Calculated properties

When the (100) facet of AlAs$_{2}$In$_{2}$P (I$\bar{4}$m2) (4.2 Å slab) is calculated with PBEsol, the E$_{vac}$ − E$_{VBM}$ is 5.3 eV.
When the (10$\bar{1}$0) facet of AlHf$_{2}$MgNi$_{4}$ (P$\bar{3}$m1) (3.6 Å slab) is calculated with r²SCAN, the vacuum work function is 3.8 eV.
When AuCu$_{5}$Y$_{8}$Zn$_{2}$ (I4/mmm) is calculated with r²SCAN, the average DOS within approximately ±0.4 eV of the Fermi level is 0.646 states/eV per atom and the energy relative to the composition-weighted average of Y$_{4}$Au$_{3}$Zn and Y$_{4}$Cu$_{3}$Zn in their P4/mmm forms is 0.893 meV/atom.
When V$_{Ti}^{0}$ (next to 6 N) in CGaNTi$_{3}$ (P$\bar{3}$m1) (48-atom supercell, referenced to the pure elements) is calculated with r²SCAN, the E$_{f}$ is 3.1 eV.